First-principles data

* cubic AuBiSn (F-43m, no. 216): DFT (r2SCAN) average volume per atom 27 Å³/atom